DFT results

Formula; Symmetry; Case; Method; Defect's formation energy in mid-gap, under the growth that favours it [eV]
barium platinum titanium oxide Ba2PtTiO6; Fm-3m, no. 225; K replacing Ba (KBa); the study of a defect (r2SCAN+rVV10, against HSE06's band edges, with one trapped carrier's self-interaction removed); 0.37
ordered MgTe0.5Se0.5; I-42d, no. 122; Sb replacing Te (SbTe); the study of a defect (r2SCAN+rVV10, against HSE06's band edges); 1.16
SrLa2Se4; I-42d; As on Se's site; the study of a defect (r2SCAN, against HSE06's band edges, with one trapped carrier's self-interaction removed); 0.82
Pb2Te3; C2/c; interstitial H; the study of a defect (r2SCAN+rVV10, against HSE06's band edges); 1.45